Computed values

Crystal  Symmetry  Functional  Result
USr$_{2}$Li$_{2}$Te$_{5}$  C2/m  r²SCAN+rVV10  E$_{form}$ -1.44 eV/atom
ZrTl$_{3}$F$_{7}$  R3m  r²SCAN  principal EFG component V$_{zz}$ at the Tl site 6.90 ×10²¹ V/m²; EFG asymmetry parameter η at the Tl site 0.18; principal EFG component V$_{zz}$ at the Zr site -1.39 ×10²¹ V/m²; EFG asymmetry parameter η at the Zr site 0.00; magnitude of C$_{Q}$(Zr) 5.90 MHz; max. NQR freq. (Zr) 1.77 MHz
PuAc$_{2}$TlO$_{8}$  P2/m  HSE  computed energy gap 2.85 eV
MgAgLiCl$_{4}$  Imma  r²SCAN  mean net atomic charge of Li from Bader analysis 0.92 e; mean net atomic charge of Ag from Bader analysis 0.60 e; mean net atomic charge of Mg from Bader analysis 1.74 e; mean net atomic charge of Cl from Bader analysis -0.82 e